Computed values

Formula & Symmetry & Case & Theory & Remark & Change in relaxed cleavage energy per tin atom (energy of segregation from the crystal to the cleaved surface, negative means embrittlement) [eV] & Relative shift of the relaxed separation work from the pure-crystal value [%] & Ideal work of separation to form two relaxed surfaces [J m-2] \\
\hline
cobalt disilicide (CoSi$_2$) & Fm$\bar{3}$m & (111) cleavage through a layer of substitutional Sn on Si sites, C1 fluorite type, Sn density 2.05 nm⁻² (1/4 planar primitive cells), cell kept neutral, split between atomic planes 1.53 Å apart, Si as the outermost layer on each side & PBEsol on rescaled r²SCAN geometries & not checked against measurements & -1.72 & -16.5 & 2.86 \\